Simulation summary

* pristine (110) facet of Ta, ordered monolayer of the carboxylic acid C7H5F9O2 (R-COOH → RCOO* + ½ H2, R = 1H,1H,2H,2H-perfluorohexyl): rev-vdW-DF2 (remark: not checked against measurements; a small difference, which magnifies errors; at one density or more, a carboxylate has bent over, and binds through its carbon too) ΔE_rxn per additional molecule for a coverage change from 2.61 to 3.26 nm⁻² (exothermic if negative) -5.0 eV, ΔE_rxn per additional molecule for a coverage change from 3.26 to 3.72 nm⁻² (exothermic if negative) -2.4 eV
* pristine (111) facet of Ir, ordered monolayer of the thiol C6HF5S (R-SH → RS* + ½ H2, R = pentafluorophenyl), molecules packed at 3.93 per nm², 2 to a cell: r2SCAN+rVV10 on rev-vdW-DF2 geometries (remark: not checked against measurements) bare-substrate work function 5.65 eV
* O vacancy near the SiO₂/Si₀.₇₅Ge₀.₂₅(001) interface, with Si₀.₇₅Ge₀.₂₅ strained to Si, 0.9 Å into the Si0.75Ge0.25 from interface 1, total charge 0, reaction: among the atoms of Si-Si + NH3, a step that breaks N-H and forms Si-H: HISS (remark: one path at one site in one model; a more direct path may be much lower; not checked against measurements) ETS relative to neutral site + NH₃(g) 0.28 eV
* the reaction Ti(CH3)Cl* → Ti(CH3)* + Cl* on Al-terminated Al3Ti(110) precovered with 5.7 Al(CH3) per nm², 1.4 nm² cell: rev-vdW-DF2 (remark: the layer has a lower arrangement that the search missed; the barrier may be too high, as the path starts above the reactants' lowest state; the layer rearranges into a higher form than its reference, and a lower one may exist; the search may have missed a lower arrangement of the layer) Ti-Cl separation at the saddle point for the dissociating bond 3.84 Å, imaginary frequency of the transition state (magnitude, rigid slab) 19 1/cm, ΔZPE‡ (forward) -0.02 eV